Computed values

alpha-CsPbCl<sub>3</sub> (temperature: 500) was studied in self-consistent phonons (a learned potential corrected by PBEsol, on DFT's structure as the potential relaxed it when warm), where its dynamical stabilization temperature (SCPH, PBEsol-corrected potential) equals 590 K and its 500 K anharmonicity metric σ without zero-point fluctuations (SCPH, machine-learned force field corrected to PBEsol) equals 0.62.